Simulation summary

a-Si₃N₄ surface bearing 4.3 NH₂ groups and 4.3 NH groups per nm², bis(tert-butylimido)bis(dimethylamido)molybdenum adsorbed on a full inhibitor layer of butanal (bound by butanal → C4H8O*; 0.9 per nm²), 1.16 nm² supercell; transition-state theory on ωB97M-V//r2SCAN+rVV10 (remark: not checked against measurements; crowded by its periodic images; one patch of a glass that a learned potential made; the slab has a lower form; with estimated vibrations); Arrhenius activation energy of molecular desorption (250 °C): 1.29 eV; log10 of the rate constant of molecular desorption in s⁻¹ (150 °C): 4.4; log10 of the rate constant of molecular desorption in s⁻¹ (250 °C): 7.3; log10 of the rate constant of molecular desorption in s⁻¹ (350 °C): 9.3
H-covered Ge(100)-(2×1) at 1 ML (one H per dimer atom), reaction Ge-H* + AlMe2(OiPr) → Ge-AlMe(OiPr)* + CH4 (ligand exchange on a hydrogen-ended surface), 1.28 nm² surface cell; r2SCAN+rVV10; zero-point correction to the activation barrier (from the adsorbed state): -0.02 eV; zero-point correction to the transition-state energy (relative to the separated reactants): -0.01 eV; zero-point correction to the adsorption energy before reaction: 0.01 eV; zero-point correction to the reaction energy (from the separated reactants to the separated products): 0.08 eV
Al₂O₃/Si(001) stack, Si atom (bonded to 1 O at 1.68 Å and 3 Si at 2.37 to 2.46 Å; 1.4 Å from the defect's centre; 0.5 Å into the Si from the interface) at an O vacancy (charge 0; 0.2 Å into the amorphous Al2O3 from the interface) in a stack; r2SCAN ΔSCF on HSE06 geometries (remark: atoms' shifts narrowly missed their lab check; one small model of the interface; includes a wider rearrangement of the stack; the frozen core made Si's shifts 12% too large in test molecules); core-level Si 2p binding-energy shift (relative to the mean line inside the Si without the defect): 1.05 eV
sinoite (Si₂ON₂), C-on-Si substitution; DD-RSH-CAM (remark: this charge state isn't settled); distance from the C atom to its nearest neighbour, O (charge +2): 1.32 Å; displacement of the C atom from the lattice site (charge +2): 0.51 Å; distance from the C atom to its nearest neighbour, N (charge +1): 1.37 Å; displacement of the C atom from the lattice site (charge +1): 0.71 Å; distance from the C atom to its nearest neighbour, O (charge 0): 1.43 Å; displacement of the C atom from the lattice site (charge 0): 0.09 Å